compound, space group, system, theory, remark, result
PbSe2, I4/mcm, "Lu substituting for Pb, 1 in 8", DFT (r2SCAN), doubtful, substitution energy -2.73 eV
InGa5AlSb7, Cm, "neutral Sb vacancy (site 5 of 7), 42-atom cell", hybrid DFT (HSE06), -, calculated ε(lowest unoccupied) − ε(highest occupied) 0.000 eV